CsCl-type LiHg, structure optimized with r2SCAN | DFT-r2SCAN | ⟨v_F⟩: 13.1 ×10⁵ m/s
Ni3ZnB2 in C2/m, crystal structure from r²SCAN, cell edges b, c, a in order of increasing length | DFT-PBEsol | ⟨v_F⟩: 4.11 ×10⁵ m/s
Ir2Si in Pnma, relaxed using the r2SCAN functional, b the shortest axis and c the longest | DFT-PBEsol | ⟨v_F⟩: 3.44 ×10⁵ m/s
LaRh2Si2 in I4/mmm, structure optimized with r2SCAN | DFT-HSE06 | ⟨v_F⟩: 7.21 ×10⁵ m/s